## O-vacancy defect near the interface of an amorphous HfO2 film on amorphous In2O3, 1.3 angstroms inside the In2O3 (amorphous) from interface 1
HISS results
remark: one site in one model; one charge is only metastable; the glass itself may hold the carrier; a nearby site is lower; a lower state of another sort isn't counted; a lower structure may be missing; the same calculation in HSE06 missed its lab check
(+2/0) charge transition level above the VBM of amorphous In2O3: 3.81 eV